{"compound": "Ba3FeWN5", "space_group": "Pmma", "method": "r²SCAN", "magnetic moment [μB/atom]": 0.0}